{"compound": "the reaction SiH2N(C(CH3)(NCH3))(CH3)* → Me-amd* + SiH2* on Ru(10-15)", "system": "Me-amd: N,N'-dimethylacetamidinate", "method": "r2SCAN+rVV10//rev-vdW-DF2", "remark": "not checked against measurements", "reaction energy (each species adsorbed separately) [eV]": -0.27}